Computed values

[HSE06] KCrS2 [No. 160], V_{S}^{0} defect (site 2 of 2), 28-atom cell: calculated occupied-unoccupied gap = 0.254 eV, total spin moment per cell = 23 μB, maximum site-projected spin moment = 3.469 μB
[DD-RSH-CAM] Ca2SnO4 [Pbam], B substituting for Sn, 1 in 4: calculated occupied-unoccupied gap = 3.972 eV, total spin moment per cell = 1 μB, maximum site-projected spin moment = 0.626 μB
[HSE06] In3Al3P4As2 [P3m1], neutral P vacancy (site 3 of 4), 36-atom cell: calculated occupied-unoccupied gap = 0.000 eV, maximum site-projected spin moment = 0.068 μB
[HSE06] CaMnCl6, neutral Ca vacancy in a sheet, 32-atom cell: calculated occupied-unoccupied gap = 0.346 eV, total spin moment per cell = 12 μB, maximum site-projected spin moment = 3.042 μB
[TM] PbSnSe2 [No. 2], V_{Pb}^{0} defect (site 1 of 2), 24-atom cell: calculated occupied-unoccupied gap = 0.000 eV
[HSE06] ScIn2GaN4 [No. 160], P_{N} defect (next to 3 Ga and 3 In), 25% P: calculated occupied-unoccupied gap = 0.000 eV
[HSE06] SrTcO3 [No. 12], Bi_{Tc} defect, 1 in 6 (remark: doubtful: two programs disagree under PBEsol): calculated occupied-unoccupied gap = 1.603 eV, total spin moment per cell = 0.000 μB, maximum site-projected spin moment = 0.240 μB
[PBEsol] InGa3PAs3 [No. 156], S_{P} defect, 1 in 4: calculated occupied-unoccupied gap = 0.000 eV
[r²SCAN+rVV10] Sn2Ge3Te5 [R3m], Bi substituting for Ge (site 3 of 3), 16.7% Bi: calculated occupied-unoccupied gap = 0.000 eV
[HSE06] TiSnPt2S8 [No. 156], V_{Pt}^{0} defect (site 2 of 2), 36-atom cell: calculated occupied-unoccupied gap = 0.000 eV, total spin moment per cell = 2 μB, maximum site-projected spin moment = 0.406 μB
[DD-RSH-CAM] Ba2UNiO6 [No. 225], Cl_{O} defect, 1 in 18: calculated occupied-unoccupied gap = 3.720 eV, total spin moment per cell = 7 μB, maximum site-projected spin moment = 1.819 μB
[DD-r²SCANH] ZrCl2I2 [No. 13], S_{Cl} defect, 1 in 12: calculated occupied-unoccupied gap = 2.225 eV, total spin moment per cell = 1 μB, maximum site-projected spin moment = 0.410 μB